Computed values

## Cl₄Fe₂O [P2₁/m]
DFT-r2SCAN results
calculated direct band gap: 1.22 eV

## AlSCl [Pmn21]
DFT-HSE06 results
calculated direct band gap: 4.92 eV

## Br₄Cs₄PbS [Pmm2]
DFT-HSE06 results
calculated direct band gap: 2.11 eV

## MgTiNi2Bi2 [P-4m2]
DFT-r2SCAN results
calculated direct band gap: 0.52 eV

## rubidium tetrafluoroborate [I4̄]
DFT-HSE06 results
calculated direct band gap: 9.98 eV
ρ: 2.90 g/cm^3

## radium titanium oxide RaTiO₃ [Pma2]
r²SCANh results
calculated direct band gap: 5.10 eV
ρ: 6.50 g/cm^3

## silver sulfide Ag₂S₃ [Cmcm]
DFT-HSE06 results
calculated direct band gap: 1.05 eV

## AsCdO₆Sb [P312]
DFT-HSE06 results
calculated direct band gap: 4.15 eV